Computed values

Calculations on monoclinic K4OsO4 in C2/m, #12 with r²SCAN yield a cohesive energy Ec including the spin-orbit interaction of 3.97 eV per atom.